Simulation summary

1. trigonal Al₃Ni₂ (space group P-3m1), Ir diffusion by exchange with a vacancy, on Ni's site, paired with a vacancy of Ni: r²SCAN Q_Bader(Ir), lowest-energy state -4.65 e, magnetic moment of Ir in the lowest-energy state 0 μB, relaxation volume in the lowest-energy state 4.9 Å3, closest Ir-Al contact in the lowest-energy structure 2.44 angstrom, closest Ir-Ni contact in the lowest-energy structure 2.74 angstrom
2. hexagonal AlTi₂N (space group P6₃/mmc), Na interstitial defect (Naᵢ): r²SCAN Na magnetic moment 0 μB, trace of the relaxation volume tensor 17.3 Å3, minimum Na-Al distance 2.34 angstrom, minimum Na-Ti distance 2.49 angstrom